1. VNi (P4/nmm), (001) slab, 10.8 Å thick layer: MVS calculated Eg 0.00 eV
2. Ru2BiO6 (P-31m), (11-20) slab, 10.4 Å thick layer: HSE06 calculated Eg 0.00 eV
3. KCO2H (Cmcm), (100) surface, 8.8 Å film: HLE17 calculated Eg 5.14 eV
4. LaRhSi2 (Cmcm): rev-vdW-DF2 calculated Eg 0.00 eV [expt.: band gap = 0 eV (oC16 (CeNiSi2 type), a metal, no gap)]